Calculations on an O atom (bonded to 1 In, 1 Ga and 1 Zn; 2.79 Å from the defect) at an O vacancy with one H 2.2 Å away (charge -1; as H on metal; the missing O was bonded to 1 Ga and 2 Zn; the metals nearest to the vacant site are Zn at 1.6 Å, Ga at 1.7 Å, Zn at 1.7 Å, Zn at 2.7 Å and Zn at 3.3 Å) in amorphous-phase InGaZnO4 with LAK on r2SCAN geometries (remark: such values missed their lab check; a learned potential made the glass; it may ionize in a larger cell; metals trap two of the electrons, and in HSE06 such forms are almost never as stable as charge +1) yield a ¹⁷O quadrupole coupling C_Q (eQV_zz/h) of 3.71 MHz.
Calculations on a defect pair of Ge on a lattice site and Te on a lattice site in c-silicon (q = +1, S = 1/2, approximately C_3v symmetry) with DD-PBE0 on HSE06 geometries (remark: probably depends on the cell's size; sensitive to the k-mesh) yield a net unpaired spin on all germanium atoms combined of 0.08 electrons, a net unpaired spin on all silicon atoms combined of 0.90 electrons and a net unpaired spin on all tellurium atoms combined of 0.02 electrons.